{"compound": "La5IrSe4", "space_group": "I4/m", "method": "r²SCAN", "formation enthalpy [eV atom⁻¹]": -1.98}
{"compound": "SrNiAl2", "space_group": "Cmcm", "method": "r²SCAN", "formation enthalpy [eV atom⁻¹]": -0.45}